Calculated properties

formula & symmetry & system & theory & remark & N(E) within ~0.2 eV of E_F [states/eV per atom] \\
\hline
TiPtSi2 & Pmn21 & (100) surface, 4.0 Å film & r2SCAN+SOC & - & 0.526 \\
FeAuSb4(110) surface & P2/m & thickness t = 12.5 Å & DFT (PBEsol) & - & 0.396 \\
Bi2SbTe(10-10) surface & R-3m & thickness t = 8.0 Å & SOGGA & doubtful & 0.487 \\
V8Mo4Cr(001) surface & C2/m & thickness t = 9.1 Å & DFT (r2SCAN) & - & 0.991 \\